LAK predicts that a (100) slab of ordered ZnS0.6Se0.2Te0.2 in #44 (5.9-Å-thick slab) has an electron affinity (EA) of 3.44 eV.

HSEsol predicts that a (11-20) slab of ordered Ga0.5Al0.5Sb in #160 (6.5-Å-thick slab) has an electron affinity (EA) of 4.84 eV.

WC predicts that a (11-20) slab of Al2CTe in #160 (7.2-Å-thick slab) has an electron affinity (EA) of 3.82 eV.

r2SCAN meta-GGA gives the (11-20) surface of MgSiO3 in R3c (4.8 Å film) an electron affinity (EA) of 2.50 eV.

HSE06@PBE predicts that a (10-10) slab of WZ indium(III) phosphide (14.6-Å-thick slab) has an electron affinity (EA) of 4.11 eV. In experiments on InP (F-43m), the electron affinity is 4.48 eV.

PBE0@PBE gives the (11-20) surface of ilmenite-type MgGeO3 in R-3 (9.9 Å film) an electron affinity (EA) of 3.55 eV.

PBE+D3(BJ) gives a two-dimensional (2D) nanosheet of lead zinc selenide (PbZnSe2) in #160 (1 ML) an electron affinity (EA) of 4.56 eV.

HSE06@PBE predicts that a two-dimensional (2D) nanosheet of ordered GaSe0.5S0.5 in #160 (1 ML) (remark: doubtful) has an electron affinity (EA) of 3.30 eV.

rSCAN predicts that a (010) slab of ordered Sn0.25Si0.75 in #42 (H-passivated thin film, t = 14.5 Å) has an electron affinity (EA) of 3.85 eV.

DFT (PBEsol) gives a (100) slab of digallium pentatelluride (Ga2Te5) in #87 (11.8-Å-thick slab) an electron affinity (EA) of 4.37 eV.

DFT-LDA gives a two-dimensional (2D) nanosheet of tin platinum sulfide (SnPtS4) in #10 (3-layer-thick film) an electron affinity (EA) of 4.98 eV.

revPBE predicts that the (100) surface of Mn2HgS3 in Imm2 (4.1 Å film) has an electron affinity (EA) of 3.88 eV.

PBE+D3(BJ) predicts that a two-dimensional (2D) nanosheet of ScVAs2Br2 in #6 (1 ML) (remark: doubtful) has an electron affinity (EA) of 4.45 eV.

rev-vdW-DF2 gives a two-dimensional (2D) nanosheet of zirconium triselenide (ZrSe3) in #11 (1 ML) an electron affinity (EA) of 5.20 eV.

DFT-LDA predicts that a (100) slab of hafnium germanate (HfGeO4) in #65 (9.8-Å-thick slab) has an electron affinity (EA) of 7.53 eV.

DFT (PBE) predicts that a (11-20) slab of aluminum indium oxide (AlInO3) in #161 (10.4-Å-thick slab) has an electron affinity (EA) of 4.86 eV.